DFT results

HSE06 on r2SCAN geometries run on glassy Ga2O3, Ga atom (bonded to 5 O; 3.87 Å from the defect) at an O vacancy holding one H (charge -1; as H on metal; the missing O was bonded to 3 Ga; nearest metals Ga at 1.8 Å, Ga at 1.9 Å, Ga at 2.4 Å, Ga at 3.3 Å and Ga at 3.6 Å) (remark: such values missed their lab check; a learned potential made the glass; metals trap two of the electrons, and in HSE06 such forms are almost never as stable as charge +1; the sign means little, as η is near 1) finished: ⁷¹Ga quadrupole coupling C_Q (eQV_zz/h) = -16.9 MHz
DFT-r2SCAN run on amorphous InGaZnO4 generated with a cooling rate of 270 K/ps, Ga atom (bonded to 4 O at 1.81 to 1.86 Å), defect-free, melt-quenched sample 8 (remark: such values missed their lab check; a learned potential made the glass) finished: ⁷¹Ga quadrupole coupling C_Q (eQV_zz/h) = -13.2 MHz, η_Q = 0.78